Computed values

Task: estimate the r²SCAN result for Ta4Ir2N (space group Fd-3m).
Answer: theoretical density 17.74 g/cm³, formation energy ΔE_cp relative to the most competing phases 35 meV/atom, cohesive energy of the solid 8.05 eV per atom and DOS(E_F) 0.83 per eV per atom

Q: What does r2SCAN+rVV10 give for triclinic MoAlHg₂Mg₈Te₁₂ (space group P1)?
A: The K_0 is 39 GPa.

Q: What does HSE give for tetragonal SnHf₂GeO₈ (space group I4̄2m)?
A: The computed minimum direct band gap is 4.42 eV and the computed band gap in the presence of spin-orbit coupling is 4.25 eV.

Q: What does HSE give for CuAlHf2N4 (space group P3m1)?
A: The computed minimum direct band gap is 2.39 eV and the computed band gap in the presence of spin-orbit coupling is 2.07 eV.